Calculations on the recoil ejection of Sb from the surface of clean GaSb(110) surface (7.927 eV primary knock-on atom Sb in the topmost position, 3 Sb–Ga bonds to the slab, directed along the normal toward vacuum, 1.58 nm² cell, 0 K, one simulation) with r2SCAN molecular dynamics yield a m(Sb) within the atomic spheres at t = 15.53 fs of 0.00 μ_B, a m(Sb) within the atomic spheres at t = 32.18 fs of 0.00 μ_B, a m(Sb) within the atomic spheres at t = 47.83 fs of 0.00 μ_B, a m(Sb) within the atomic spheres at t = 69.57 fs of 0.46 μ_B, a m(Sb) within the atomic spheres at t = 95.33 fs of 0.68 μ_B and a m(Sb) within the atomic spheres at t = 125.38 fs of 0.88 μ_B.